DFT results

Q: What does HSE06 give for Ca6HfSe2S6 [Fm-3m]?
A: The calculated electronic band gap is 3.27 eV.

Task: estimate the SG4 result for NbW4S8Se2 [Cm].
Answer: calculated electronic band gap 0.00 eV

Task: estimate the HSE06 result for monoclinic Ta-Nb compound Ta10Nb(001) [C2/m, No. 12] (7.1 Å thick).
Answer: calculated electronic band gap 0.00 eV

Q: What does WC give for monoclinic AlGa3SeTe5(010) [Cm, No. 8] (8.3 Å thick)?
A: The calculated electronic band gap is 1.34 eV.

Task: estimate the HSE06 result for orthorhombic Ir-Co-Ga compound Ir6CoGa5(001) [Immm, No. 71] (12.7 Å thick).
Answer: calculated electronic band gap 0.00 eV

Q: What does PBEsol give for tetragonal Al2AsGaSb2(100) [I-4m2, No. 119] (10.6 Å thick)?
A: The calculated electronic band gap is 0.37 eV.

Task: estimate the LDA result for tetragonal ClNiO3Sr2 [P4/nmm, No. 129].
Answer: calculated electronic band gap 0.00 eV

Task: estimate the HSE06 result for the (010) surface of K2VCl3F [Immm] (4.9 Å film) (remark: not the ground state).
Answer: calculated electronic band gap 3.14 eV